Simulation summary

Task: estimate the r2SCAN, for its lowest face result for HfTi3Fe4Sb4 [P-43m].
Answer: surface energy 1.52 J/m² and Φ 4.08 eV